HgCd2Se3 (Cc), Se vacancy; the study of a defect in DD-RSH-CAM (with r2SCAN+rVV10's lattice and size correction); depth of the deepest anion vacancy level from the nearest band edge (DD-RSH-CAM): 0.22 eV; depth of the defect donor level below the conduction band edge (DD-RSH-CAM functional): 0.22 eV
GeAs2Te4 (R-3m), Te vacancy; the study of a defect in DD-RSH-CAM (in r2SCAN+rVV10's lattice); depth of the deepest anion vacancy level from the nearest band edge (DD-RSH-CAM): 0.04 eV; depth of the defect donor level below the conduction band edge (DD-RSH-CAM functional): 0.04 eV
Cd3ZnSe4 (P-43m), Se vacancy; the study of a defect in DD-RSH-CAM (with r2SCAN+rVV10's lattice and size correction); depth of the deepest anion vacancy level from the nearest band edge (DD-RSH-CAM): 0.94 eV; depth of the defect donor level below the conduction band edge (DD-RSH-CAM functional): 0.94 eV
Cd3In2Se6 (R3), Se vacancy; the study of a defect in DD-RSH-CAM (with r2SCAN+rVV10's lattice and size correction); depth of the deepest anion vacancy level from the nearest band edge (DD-RSH-CAM): 1.02 eV
SnTe (Pnma), Te vacancy; a hydrogen-like model (on r2SCAN+rVV10's band mass) (remark: a hydrogen-like estimate); depth of the deepest anion vacancy level from the nearest band edge (DD-RSH-CAM): 0.01 eV; depth of the defect donor level below the conduction band edge (DD-RSH-CAM functional): 0.00 eV
orthorhombic ZnHg$_{2}$S$_{3}$ (Cmc2$_{1}$), vacancy on the sulfur sublattice; the study of a defect in DD-RSH-CAM (with r2SCAN's lattice and size correction); depth of the deepest anion vacancy level from the nearest band edge (DD-RSH-CAM): 0.45 eV; depth of the defect donor level below the conduction band edge (DD-RSH-CAM functional): 0.45 eV